DFT results

When the (10-10) surface of Ca2Cu9Zn8 (R-3m) is calculated with DFT (r2SCAN), the surface energy γ is 1.31 J m⁻².

When ScAsSe3 (Pnma) is calculated with r2SCAN+rVV10, the modulus of rigidity (G) is 22 GPa and the Young's modulus of elasticity is 52 GPa.

When Al5O3(PO4)3 (C2) is calculated with r2SCAN, of the electrons alone, at long wavelengths, the birefringence is 0.011 and the optical index n is 1.538.

We ran hybrid DFT (HSE06) on Ca3N2 (No. 12) and found that its calculated E_g (direct) is 2.48 eV. As measured, Ca3N2 (α, anti-bixbyite, Ia-3) has a band gap of 1.55 eV.